{"compound": "HfTiRuN3", "space_group": "I4mm", "system": "on the lattice of HfTiNbN3", "method": "r²SCAN+SOC", "density of states within about 0.2 eV of the Fermi energy [states/eV per atom]": 0.258}
{"compound": "1T-palladium diselenide", "system": "at 20 GPa", "method": "BLYP", "density of states within about 0.2 eV of the Fermi energy [states/eV per atom]": 0.432, "⟨v_F⟩ [10⁵ m/s]": 6.159}
{"compound": "InGa2BAs4", "space_group": "R3m", "method": "optB86b-vdW", "density of states within about 0.2 eV of the Fermi energy [states/eV per atom]": 0.037}
{"compound": "TaTiFe4", "space_group": "F-43m", "method": "AM05+SOC", "density of states within about 0.2 eV of the Fermi energy [states/eV per atom]": 1.179, "max. atomic spin moment m_s [μB]": 1.721, "maximum magnitude of the site-projected orbital moment [μB]": 0.074}
{"compound": "VSn", "space_group": "I4/mmm", "method": "DFT-PBEsol", "density of states within about 0.2 eV of the Fermi energy [states/eV per atom]": 0.740, "⟨v_F⟩ [10⁵ m/s]": 3.098, "intraband plasma frequency ω_p (isotropic average) [eV]": 3.519, "intraband plasma energy for polarisation parallel to the basal plane [eV]": 4.171, "intraband plasma energy for polarisation parallel to the c axis [eV]": 1.540, "ρ_0λ averaged over transport directions [10⁻¹⁶ Ω m²]": 14.34}
{"compound": "La2PtGe3", "space_group": "Imm2", "system": "on the lattice of La2PtSi3", "method": "BLYP", "density of states within about 0.2 eV of the Fermi energy [states/eV per atom]": 0.433}
{"compound": "Mg3ZnO", "space_group": "Pm-3m", "method": "DFT (r2SCAN)", "density of states within about 0.2 eV of the Fermi energy [states/eV per atom]": 0.208}
{"compound": "Sc4Co", "space_group": "I4/m", "method": "hybrid DFT (HSE06)", "density of states within about 0.2 eV of the Fermi energy [states/eV per atom]": 0.812, "elastic tensor component C11 [GPa]": 99.64, "elastic tensor component C12 [GPa]": 56.85, "elastic tensor component C13 [GPa]": 48.72, "elastic tensor component C33 [GPa]": 115.0, "elastic tensor component C44 [GPa]": 43.06}
{"compound": "NbW", "space_group": "Fd-3m", "system": "-3% uniaxial strain along [001]", "method": "rSCAN", "density of states within about 0.2 eV of the Fermi energy [states/eV per atom]": 0.619, "⟨v_F⟩ [10⁵ m/s]": 7.557, "ΔE vs. the undeformed cell [meV atom⁻¹]": 15.37, "axial stress under uniaxial loading (tensile positive) [GPa]": -9.703}
{"compound": "HgMn3S2Te2", "space_group": "R3m", "method": "DFT (LDA)", "remark": "not the ground state", "density of states within about 0.2 eV of the Fermi energy [states/eV per atom]": 0.443, "spin polarization ratio near the Fermi energy [%]": -54.08, "max. atomic spin moment m_s [μB]": 4.715}
{"compound": "CoPt2NiAl4", "space_group": "Cmmm", "method": "DFT-PBEsol", "density of states within about 0.2 eV of the Fermi energy [states/eV per atom]": 0.482, "isotropic shear modulus μ (Hill approximation) [GPa]": 55.59, "polycrystalline Young's modulus (Hill) [GPa]": 152.1, "ν (Hill average)": 0.368, "longitudinal sound speed in the polycrystalline material [km/s]": 5.183, "shear sound speed (polycrystalline) [km/s]": 2.368}
{"compound": "ordered Sr0.5Ca0.5Br", "space_group": "R-3m", "system": "+3% uniaxial strain along [1-100]", "method": "hybrid DFT (HSE06)", "density of states within about 0.2 eV of the Fermi energy [states/eV per atom]": 0.305, "⟨v_F⟩ [10⁵ m/s]": 4.672, "ΔE vs. the undeformed cell [meV atom⁻¹]": 2.103, "axial stress under uniaxial loading (tensile positive) [GPa]": 0.526}